r2SCAN+rVV10 shifted to the HSE06 gap gives Ta3SeI7 (space group P63mc) an index of refraction at 589 nm for light polarized perpendicular to the c-axis of 3.00 and a n (E ∥ c, λ = 589 nm) of 2.48.
HSE06 hybrid DFT predicts that Ra(AsF6)2 (space group No. 1) has a calculated direct band gap of 8.04 eV, a calculated band gap with SOC of 8.01 eV and a calculated lowest direct bandgap including spin-orbit interaction of 8.03 eV.
r2SCAN meta-GGA predicts that Ca2CoRhN2 (space group No. 47) (remark: metallic, and in good metals electrons carry most of the heat) has a K/G of 2.03, a longitudinal speed of sound of 6.20 km s⁻¹, a transverse speed of sound of 3.38 km s⁻¹, an average sound velocity of 3.77 km s⁻¹, a Debye temperature of 450 K and a κ_L,min of 1.2 W/m·K.
r2SCAN meta-GGA predicts that ZrCo2GaAl4 (space group No. 139) has an elastic stiffness constant C11 of 265 GPa, an elastic stiffness constant C12 of 68.6 GPa, an elastic stiffness constant C13 of 78.5 GPa, an elastic stiffness constant C33 of 221 GPa, an elastic stiffness constant C44 of 99.9 GPa and an elastic stiffness constant C66 of 123 GPa.
HSE06 hybrid DFT gives LiNb7O12 (space group P21/c) a calculated band gap of 0.64 eV.
r2SCAN+rVV10 gives C22H16F6O2S2 (space group No. 2) an average volume of carbon atoms by Bader partitioning of 9.5 Å^3, an average volume of hydrogen atoms by Bader partitioning of 6.3 Å^3, an average volume of oxygen atoms by Bader partitioning of 13.1 Å^3, an average volume of sulfur atoms by Bader partitioning of 27.6 Å^3 and an average volume of fluorine atoms by Bader partitioning of 15.3 Å^3.
r2SCAN meta-GGA predicts that Tl2Pt2O7 (space group Fd-3m) has a ⟨q_Bader⟩(Tl) of 1.61 e, a ⟨q_Bader⟩(Pt) of 1.70 e and a ⟨q_Bader⟩(O) of -0.95 e.
HSE06 hybrid DFT gives Na2B2S7 (space group No. 15) a calculated direct band gap of 3.63 eV and a calculated band gap with SOC of 3.51 eV.